Simulation summary

Q: What does CCSD(T)//ωB97X-D3(BJ) give for gaseous SiH2(OEt) (name: ethoxodihydridosilicon) (remark: not checked against measurements)?
A: The vertical ionization energy is 7.92 eV, the adiabatic ionization energy (AIE) is 6.87 eV, the electron affinity (vertical) is 0.58 eV, the electron affinity (adiabatic) is 1.33 eV and the anion VDE is 2.01 eV.

Task: estimate the transition-state theory with Eckart tunneling on PW6B95-D3(BJ)//ωB97X-D3(BJ) result for the gas-phase reaction of Zn(C2H5)2 with HN(CH3)2 to form Zn(N(CH3)2)(C2H5) by proton transfer and C2H6 elimination (remark: the same calculation in ωB97M-V missed its lab check on rates).
Answer: log₁₀[k∞(100 °C)/(cm³ molec⁻¹ s⁻¹)] -27.2, log₁₀[k∞(200 °C)/(cm³ molec⁻¹ s⁻¹)] -24.8, log₁₀[k∞(300 °C)/(cm³ molec⁻¹ s⁻¹)] -23.1 and log₁₀[k∞(400 °C)/(cm³ molec⁻¹ s⁻¹)] -21.8